First-principles data

When Hf4O2AsTe (P-6m2, hexagonal) is calculated with SevenNet-l3i5 (machine-learned potential) (remark: doubtful: it relaxed to a cell whose proportions differ from the given one's by over 8%; without LO-TO splitting), the top optical phonon is 299 cm⁻¹.